DFT results

Cu₃Sb₀.₆₂₅As₀.₃₇₅S₄ [#121], random substitutional alloy
functional: r2SCAN
mixing energy per atom (ΔE_mix): 2.3 meV/atom
interaction parameter Ω: 0.079 eV per shared site
D_calc: 4.65 g/cm3
departure of the cell volume from Vegard's law (positive if larger): 0.0 %

β-MoMgO₄ [#12], missing oxygen atom (VO), 8j, frac. coords. 0.14 0.36 0.61
functional: DD-RSH-CAM
ε(2+/+) − Ev: 4.03 eV
Ec − ε(2+/+): 3.16 eV
ε(+/0) − Ev: 4.95 eV
Ec − ε(+/0): 2.24 eV

BaSrMgSi2O7 [P21], Al on Si's site, site 2a at 0.46 0.2 0.88
functional: r²SCAN with HSE06 band edges
ZPL position for electron capture by a center of charge 0: 4.30 eV
reorganisation energy λ for electron capture by a centre of charge 0: 1.34 eV
mean energy of the phonons coupled to electron capture by a center of charge 0: 59 meV
Huang–Rhys factor (lower bound) for electron capture in the 0 charge state: 22.6
classical ΔEb for nonradiative electron capture at charge 0: 1.64 eV
peak emission energy Eem for electron capture at charge 0 (if radiative): 2.96 eV

HfTaN [P4/nmm], (101) surface, ending in Hf over Ta
functional: r2SCAN
workfunction: 4.20 eV

Al₂GaAs₃ (010) surface [#9], GaAlAs₂ termination above Al₂As₂
functional: r2SCAN
surface energy γ: 0.78 J/m²

Ag₂SeO₃ [#14], fluorine atom occupying an oxygen lattice site (FO), 4e site (0.31, 0.22, 0.81)
functional: r²SCAN with HSE06 band edges
ZPL energy for hole capture by the 0 charge state: 2.10 eV
relaxation energy for hole capture in charge state 0: 1.26 eV
mean phonon energy of the q → q + 1 hole-capture transition with q = 0: 17 meV
Huang–Rhys factor (lower bound) for hole capture in the 0 charge state: 74.9
classical nonradiative hole-trapping barrier (defect charge 0 before capture): 0.14 eV
PL peak position for radiative hole capture by the 0 charge state: 0.84 eV

HfLi₂O₃ [#15], missing hafnium atom (VHf)
functional: r²SCAN with HSE06 band edges
unpaired electron count at charge +4: 2
unpaired electron count at charge +3: 1
unpaired electron count at charge +2: 0.00
unpaired electron count at charge +1: 1
unpaired electron count at charge 0: 0.00
unpaired electron count at charge -3: 1

LuBi3O6 [R-3], O vacancy, site 18f at 0.02 0.17 0.87
functional: r²SCAN with HSE06 band edges
remark: further charges may be stable
ε(2+/0) − Ev: 2.37 eV
Ec − ε(2+/0): 1.09 eV

Mg₂Si₂AsP₃ [#5], interstitial hydrogen atom (Hᵢ)
functional: HSE06
ε(+/-) − Ev: 1.45 eV
Ec − ε(+/-): 0.48 eV

Rh₄HfMg₃ (101) surface [#123], a half layer of Mg termination above 2 Rh
functional: r2SCAN
surface energy γ: 2.14 J/m²

Ni₂Ca₃O₇ (100) surface [#36], O termination above Ca
functional: r2SCAN
theoretical electronic band gap of the surface: 0.00 eV

rutile TiO₂ (110) surface [#136], O termination above Ti₂O₂
functional: r2SCAN
surface energy γ: 0.73 J/m²
measured: TiO2 (rutile, P42/mnm): mean surface energy 2.2 J/m² (anhydrous surface)

hexagonal Ga2S3 [P61], S on Ga's site, site 6a at 0.02 0.36 0.66, in the growth that favours it most
functional: r²SCAN with HSE06 band edges
formation energy in the +2 charge state with the Fermi level at the valence band maximum: 1.40 eV
formation energy in the +1 charge state with the Fermi level at the valence band maximum: 1.00 eV
formation energy in the 0 charge state with the Fermi level at the valence band maximum: 1.87 eV
formation energy in the -1 charge state with the Fermi level at the valence band maximum: 2.90 eV
formation energy in the -2 charge state with the Fermi level at the valence band maximum: 4.89 eV
formation energy in the -3 charge state with the Fermi level at the valence band maximum: 6.92 eV

GaAl3P4 [P-43m], (210) surface, ending in half a plane of GaAl over 2 P
functional: r2SCAN
vertical relaxation of surface gallium (negative towards the centre of the slab): -0.69 angstrom
vertical relaxation of surface aluminum (negative towards the centre of the slab): -0.77 angstrom

NiAsO₂ (100) surface [#13], a half layer of As termination above O
functional: r2SCAN
atom-projected moment m of the Ni atoms closest to the surface: 1.60 μB

V₅La₄Si₄O₂₂ [#2]
functional: r²SCAN+U
μ0M: 0.25 T

Cu₄Na₂S₃ [#12]
functional: r²SCAN with HSE06 band edges
remark: only lower bounds
p-type pinning energy E_pin(p) − E_VBM: -0.63 eV
n-type Fermi-level limit below the conduction band edge: 0.68 eV

BiKP₂S₇ (100) surface [#14], S termination above S and BiS
functional: r²SCAN+rVV10
surface energy γ: 0.30 J/m²

As1 Ga1, As-site Br, at the chemical potential limit most favorable to the defect
functional: r²SCAN with HSE06 band edges
remark: further charges may be stable
formation energy in the +2 charge state with the Fermi level at the valence band maximum: 0.37 eV
formation energy in the +1 charge state with the Fermi level at the valence band maximum: 1.60 eV
formation energy in the -2 charge state with the Fermi level at the valence band maximum: 5.78 eV

Sc₅Si₃ (0001) surface [#193], Sc₃Si₃ termination above 2 Sc
functional: r2SCAN
workfunction: 4.16 eV

Cu₃Ba₂P₄ (110) surface [#72], Ba termination above P
functional: r2SCAN
workfunction: 2.28 eV

baddeleyite-type HfO₂, calcium–calcium complex (CaHf–CaHf)
functional: HSE06
metastable ε(3-/4-) − Ev: 1.65 eV
metastable Ec − ε(3-/4-): 4.03 eV

Y3ScO6 [R-3], interstitial Sc
functional: r²SCAN with HSE06 band edges
remark: further charges may be stable
FWHM at room temperature of the luminescence from hole capture by a centre of charge +2: 0.65 eV

FeIn(BO3)2 [R-3], (2-1-16) surface, ending in O over B, O, O, O, FeIn and O
functional: r²SCAN+U
vertical relaxation of surface oxygen (negative towards the centre of the slab): -1.69 angstrom